DFT results

third intermediate in the aqueous cleavage of the Si-O bond of Si(OSi(OH)3)F2-OSi(OH)3 (a cluster model of SiO2) by F⁻, 3 further explicit waters, etchant at 1 mol/L, associative path; at this point: adduct | B3LYP-D4/C-PCM | Si-O distance (bond to the leaving group) 1.819 Å